DFT results

formula  space group  functional  lowest q = 0 optical phonon frequency ν$_{opt}$ (minus sign if imaginary) [cm^-1]
monoclinic Mo$_2$WSe$_4$Te$_2$  No. 8  PET-OMat-S+D3(BJ) (machine-learned potential)  75.27
tetragonal Al$_4$AgNi$_3$  No. 123  SevenNet-l3i5 (machine-learned potential)  40.85
hexagonal Al$_3$PdNb$_2$  No. 194  MACE-MPA-0 (machine-learned potential)  90.18
SrCa2Ga  P4/mmm  DFT (PBEsol)  58.46
monoclinic Mo$_2$Ge$_3$  No. 12  DFT (PBEsol)  78.80
monoclinic PbAg$_2$Br$_4$  No. 12  MACE-MPA-0 (machine-learned potential)  17.89
ZrPt2Si2  P4/nmm  PET-OMat-S (machine-learned potential)  48.33
Zr2VTe4  C2/m  PET-OMat-S (machine-learned potential)  51.61
In3Ga2P3Sb2  Cm  PET-OMat-S (machine-learned potential)  40.27
tetragonal SnCuSb$_2$  No. 122  DFT (PBEsol)  45.66
TaCrAlC  P63mc  DFT (PBEsol)  72.96
tetragonal Zn$_2$Fe  No. 141  DFT (PBEsol)  94.78